compound & functional & remark & Mn interstitial/interstitialcy migration energy, [001] direction [eV] & Mn interstitial/interstitialcy migration energy, [1-40] direction [eV] \\
\hline
Mn diffusion along the Σ17 (410)[001] symmetric tilt grain boundary in fcc Cu & DFT (PBEsol) & the same calculation in r2SCAN missed its lab check; may depend on the cell's width & 0.79 & 1.81 \\